harmonic transition-state theory on rev-vdW-DF2 run on Al(CH3)3Br(ads) → Al(CH3)3(ads) + Br(ads) on the Mo(110) surface (remark: this method missed its lab check on barriers; the path may rise further; only an estimate, as no saddle converged; further bonds break past the saddle) finished: lg(k_rev/s⁻¹) at 300 °C, site-normalised, unit coverages = 3.1